Simulation summary

According to PBE+D3(BJ), Pt$_{4}$SSe$_{3}$Te$_{4}$ (space group P3m1) (+2% uniaxial strain along [0001], other dimensions held) has a density of states within about 0.4 eV of the Fermi energy of 0.354 states/eV per atom.